At the r²SCAN level, an O atom (bonded to 1 In and 2 Ga at 1.81 to 2.23 Å) in amorphous InGaZnO4 with a low mass density of 5.24 g cm⁻³ (defect-free, quenched sample 3) (remark: such values missed their lab check; a learned potential made the glass) shows a C_Q (e²qQ/h) of ¹⁷O of 5.24 MHz and a quadrupole asymmetry parameter η of 0.39.